Calculated properties

crystal	system	functional	remark	result
CH3CH2C(O)CCCHCHC* dissociation into CH3CH2C(C)O* and CCHCHC* on Mo(321)	-	harmonic transition-state theory on rev-vdW-DF2	this method missed its lab check on barriers	200 °C forward rate constant, log10(k/s⁻¹) 3.9; 300 °C forward rate constant, log10(k/s⁻¹) 5.5; 400 °C forward rate constant, log10(k/s⁻¹) 6.6; log10 of the backward rate constant in site⁻¹ s⁻¹ at 300 °C and unit coverages 0.5
reaction Ir(Me-amd)(CO)2* + H* → Ir(CO)2* + HMe-amd* on Al/Ir-terminated IrAl(110)	HMe-amd: N,N'-dimethylacetamidine, Me-amd: N,N'-dimethylacetamidinate	harmonic transition-state theory on optB88-vdW//rev-vdW-DF2	the same calculation in rev-vdW-DF2 missed its lab check on barriers; the saddle is only one stage's, and another may be higher; DFT didn't follow the whole path	log10 of the site-normalized forward rate constant in s⁻¹ at unit coverages, 200 °C 1.9; log10 of the site-normalized forward rate constant in s⁻¹ at unit coverages, 300 °C 3.8; log10 of the site-normalized forward rate constant in s⁻¹ at unit coverages, 400 °C 5.1; log10 of the backward rate constant in site⁻¹ s⁻¹ at 300 °C and unit coverages 5.9
surface dissociation step N2H4(ad) → 2 NH2(ad) on ruthenium(10-15)	-	harmonic transition-state theory on optB88-vdW//rev-vdW-DF2	the same calculation in rev-vdW-DF2 missed its lab check on barriers	200 °C forward rate constant, log10(k/s⁻¹) 11.3; 300 °C forward rate constant, log10(k/s⁻¹) 11.7; 400 °C forward rate constant, log10(k/s⁻¹) 12.0; log10 of the backward rate constant in site⁻¹ s⁻¹ at 300 °C and unit coverages -10.9; log10 γ at 300 °C, γ = reaction probability per gas-surface collision 0.0
reaction Sc(N(CH3)2)3* → Sc(N(CH3)2)2* + N(CH3)2* on Al/Sc-terminated Al3Sc(111)	-	harmonic transition-state theory on optB88-vdW//rev-vdW-DF2	the same calculation in rev-vdW-DF2 missed its lab check on barriers	200 °C forward rate constant, log10(k/s⁻¹) 5.2; 300 °C forward rate constant, log10(k/s⁻¹) 6.6; 400 °C forward rate constant, log10(k/s⁻¹) 7.7; log10 of the backward rate constant in site⁻¹ s⁻¹ at 300 °C and unit coverages 8.9; log10 γ at 300 °C, γ = reaction probability per gas-surface collision 0.0
Si2H6(a) → SiH3SiH2(a) + H(a) on the Si-terminated (112) face of the tetragonal polymorph of MoSi2	-	harmonic transition-state theory on r2SCAN+rVV10//rev-vdW-DF2	the same calculation in rev-vdW-DF2 missed its lab check on barriers	200 °C forward rate constant, log10(k/s⁻¹) 8.2; 300 °C forward rate constant, log10(k/s⁻¹) 8.8; 400 °C forward rate constant, log10(k/s⁻¹) 9.3; log10 of the backward rate constant in site⁻¹ s⁻¹ at 300 °C and unit coverages -2.0; log10 γ at 300 °C, γ = reaction probability per gas-surface collision -3.3
ring opening of adsorbed cyclo[CCHCH(O)CHCHCH] to CHCHCHCCHCHO* on Ir(111)	-	harmonic transition-state theory on rev-vdW-DF2	this method missed its lab check on barriers	200 °C forward rate constant, log10(k/s⁻¹) 3.0; 300 °C forward rate constant, log10(k/s⁻¹) 4.8; 400 °C forward rate constant, log10(k/s⁻¹) 6.2; common logarithm of the rate constant of the back reaction in s⁻¹ at 300 °C -0.7
surface reaction cyclo[CH2CH2CH2CHCH2CH2CHCH](ads) → cod(ads) + H(ads) on Rh(211)	cod: 1,5-cyclooctadiene	harmonic transition-state theory on RPBE//rev-vdW-DF2	-	200 °C forward rate constant, log10(k/s⁻¹) 12.1; 300 °C forward rate constant, log10(k/s⁻¹) 12.4; 400 °C forward rate constant, log10(k/s⁻¹) 12.6; log10 of the backward rate constant in site⁻¹ s⁻¹ at 300 °C and unit coverages 6.4
the reaction Ir(Me-amd)(CO)2* → Ir(CH3NC(CH2)NCH3)(CO)2* + H* on Si-terminated IrSi(011) (axes b < a < c)	Me-amd: N,N'-dimethylacetamidinate	harmonic transition-state theory on rev-vdW-DF2	this method missed its lab check on barriers	200 °C forward rate constant, log10(k/s⁻¹) 1.6; 300 °C forward rate constant, log10(k/s⁻¹) 3.4; 400 °C forward rate constant, log10(k/s⁻¹) 4.7; log10 of the backward rate constant in site⁻¹ s⁻¹ at 300 °C and unit coverages 4.1; log10 γ at 300 °C, γ = reaction probability per gas-surface collision 0.0
the reaction SiCl3I* → SiCl3* + I* on Si-terminated NiSi2(111)	-	harmonic transition-state theory on RPBE//rev-vdW-DF2	the reactant is unbound in this method, so this means little	200 °C forward rate constant, log10(k/s⁻¹) 4.9; 300 °C forward rate constant, log10(k/s⁻¹) 6.2; 400 °C forward rate constant, log10(k/s⁻¹) 7.1
reaction TiBr4* + Si* → TiBr3* + SiBr* on Si-terminated C54-TiSi2(111)	-	harmonic transition-state theory on r2SCAN+rVV10//rev-vdW-DF2	the same calculation in rev-vdW-DF2 missed its lab check on barriers; the surface itself rearranges; the barrier may be too low, as DFT didn't follow the whole path	log10 of the site-normalized forward rate constant in s⁻¹ at unit coverages, 200 °C 8.0; log10 of the site-normalized forward rate constant in s⁻¹ at unit coverages, 300 °C 8.7; log10 of the site-normalized forward rate constant in s⁻¹ at unit coverages, 400 °C 9.3
reaction Cu(cyclo[CCH2CH2CHCHCH2CH2CH])* → Cu* + cyclo[CCH2CH2CHCHCH2CH2CH]* on Al-terminated θ-CuAl2(001)	-	harmonic transition-state theory on r2SCAN+rVV10//rev-vdW-DF2	the same calculation in rev-vdW-DF2 missed its lab check on barriers; the surface itself rearranges; the saddle has no imaginary mode on a rigid slab	200 °C forward rate constant, log10(k/s⁻¹) 5.9; 300 °C forward rate constant, log10(k/s⁻¹) 7.2; 400 °C forward rate constant, log10(k/s⁻¹) 8.0; log10 of the backward rate constant in site⁻¹ s⁻¹ at 300 °C and unit coverages 6.7
the reaction C2H5* → CH3CH* + H* on Cu(111)	-	harmonic transition-state theory on rev-vdW-DF2	this method missed its lab check on barriers	200 °C forward rate constant, log10(k/s⁻¹) 2.2; 300 °C forward rate constant, log10(k/s⁻¹) 4.0; 400 °C forward rate constant, log10(k/s⁻¹) 5.3; log10 of the backward rate constant in site⁻¹ s⁻¹ at 300 °C and unit coverages 8.9